Calculated properties

Formula; Case; Method; Remark; Result
the gas-phase protolysis W(CH3)6 + CH3OH → W(CH3O)(CH3)5 + CH4; -; PW6B95-D3(BJ)//ωB97X-D3(BJ); the same calculation in ωB97M-V missed its lab check on activation energies; activation enthalpy at 298 K (from separated reactants, singlet path) 40.4 kJ/mol
gas-phase abstraction Ir(cod)Cp + OH → Ir(cyclo[CH2CH2CHCHCH2CHCHCH])Cp + H2O; cod: 1,5-cyclooctadiene; r2SCAN-D4//ωB97X-D3(BJ); the same calculation in ωB97M-V missed its lab check on activation energies; activation enthalpy at 298 K (from separated reactants, doublet path) -46.1 kJ/mol
the gas-phase oxidative addition Mo(CH2CHCHCH2)2 + HI → MoH(CH2CHCHCH2)2I; -; PW6B95-D3(BJ)//ωB97X-D3(BJ); the same calculation in ωB97M-V missed its lab check on activation energies; activation enthalpy at 298 K (from separated reactants, triplet path) -11.7 kJ/mol
gas-phase silylation reaction CuI + SiH₂Cl₂ → Cu(SiHCl₂) + HI; -; CCSD(T)//ωB97X-D3(BJ); "not checked against measurements; the saddle lies below the separated products; its basis overbinds saddles with such heavy atoms, so the barrier is probably too low"; activation enthalpy at 298 K (from separated reactants, singlet path) 65.1 kJ/mol